Task: estimate the PBEsol on HSE06 geometries result for Ca on Ga's site next to S on N's site in wurtzite GaN in P63mc (charge +1, spin 1/2, about Cs symmetry, nucleus: Ga with 4 N at 1.93 to 1.95 Å, 4.64 Å from the atom with the most spin, mean of 2 alike) (remark: the isotropic part lacks core polarization).
Answer: A_iso(⁶⁹Ga) -8.26 MHz and b(⁶⁹Ga) (axial hf term, A∥ = a + 2b) 2.86 MHz

Task: estimate the PBEsol on HSE06 geometries result for Mn on Ga's site in zinc-blende GaAs in F-43m (charge -1, spin 5/2, about Td symmetry, nucleus: Ga with 4 As at 2.45 to 2.46 Å, 6.93 Å from the atom with the most spin, mean of 12 alike) (remark: the isotropic part lacks core polarization).
Answer: A_iso(⁶⁹Ga) 0.83 MHz and b(⁶⁹Ga) (axial hf term, A∥ = a + 2b) 0.04 MHz

Q: What does PBEsol on HSE06 geometries give for the carbon–iron complex (C_O–Fe_Ga) in beta-Ga₂O₃ in C2/m, monoclinic (charge +1, spin 2, on the Ga site with 6 O at a mean 2.00 Å and the O site with 3 Ga at a mean 1.87 Å, about Cs symmetry, nucleus: Ga with 4 O at 1.83 to 1.86 Å, 3.35 Å from the atom with the most spin, mean of 2 alike) (remark: may be spin-contaminated; the isotropic part lacks core polarization)?
A: The A_iso(⁶⁹Ga) is 13.7 MHz and the b(⁶⁹Ga) (axial hf term, A∥ = a + 2b) is 1.14 MHz.